DFT results

1. Co5La2Si4 (space group No. 69): DFT-r2SCAN incompressibility 126 GPa
2. C4H14F4N2Si (space group No. 14): r2SCAN+rVV10 m_e*[010] 1.0 m0, m_e* at 8° from the (100) plane normal 1.2 m0, electron effective mass along a direction 8° from [001] 2.4 m0